{"formula": "TiS3", "sg": "Cmcm", "xc": "GFN1-xTB (tight binding)", "remark": "doubtful: it relaxed to a cell whose proportions differ from the given one's by over 8%", "lowest ω_opt(Γ) (< 0 if imaginary) [cm^-1]": 98.97}
{"formula": "tetragonal ordered Hg0.5Zn0.5S", "sg": "I-42d, #122", "case": "at 4.5 GPa", "xc": "DFT-PBEsol", "lowest ω_opt(Γ) (< 0 if imaginary) [cm^-1]": 30.15}
{"formula": "monoclinic Pb2RbCsSTe2", "sg": "Cm, #8", "case": "sheared by +1.8% between the [001] and [010] axes", "xc": "DFT-PBEsol", "lowest ω_opt(Γ) (< 0 if imaginary) [cm^-1]": 17.33}
{"formula": "trigonal GeSi10C", "sg": "P3m1, #156", "case": "+1.5% biaxial strain parallel to (11-20), zero out-of-plane strain", "xc": "GFN1-xTB (tight binding)", "lowest ω_opt(Γ) (< 0 if imaginary) [cm^-1]": 43.09}
{"formula": "cubic La-Ni-Bi compound LaNiBi", "sg": "F-43m, #216", "case": "sheared by +2.4% between the [001] and [110] axes", "xc": "PET-OMat-S (machine-learned potential)", "lowest ω_opt(Γ) (< 0 if imaginary) [cm^-1]": 108.7}
{"formula": "orthorhombic niobium palladium silicide Nb2PdSi2", "sg": "Immm, #71", "case": "+1.5% [100] uniaxial strain", "xc": "DFT-HSE06", "lowest ω_opt(Γ) (< 0 if imaginary) [cm^-1]": 110.0}
{"formula": "Al4AsSbBi2", "sg": "P2/m", "case": "at 2 GPa", "xc": "DFT (LDA)", "lowest ω_opt(Γ) (< 0 if imaginary) [cm^-1]": -27.70}
{"formula": "orthorhombic GaAl4P3Se3", "sg": "Pmm2, #25", "xc": "DFT-PBEsol", "lowest ω_opt(Γ) (< 0 if imaginary) [cm^-1]": 47.14}
{"formula": "Sr2AlVO6", "sg": "Fm-3m", "xc": "N12", "lowest ω_opt(Γ) (< 0 if imaginary) [cm^-1]": 128.6, "optical birefringence (extraordinary minus ordinary)": 0.000}
{"formula": "Mg2CdZnTe4", "sg": "I-42m", "xc": "DFT-HSE06", "lowest ω_opt(Γ) (< 0 if imaginary) [cm^-1]": 50.71}
{"formula": "tetragonal beryllium cadmium zinc telluride Be2CdZn2Te5", "sg": "I-4m2, #119", "xc": "PET-MAD-S 1.6 (machine-learned potential)", "lowest ω_opt(Γ) (< 0 if imaginary) [cm^-1]": 36.61}
{"formula": "CdZn3S3Se", "sg": "R3m", "case": "+3% shear strain between [0001] and [11-20]", "xc": "DFT-r2SCAN", "lowest ω_opt(Γ) (< 0 if imaginary) [cm^-1]": 40.80}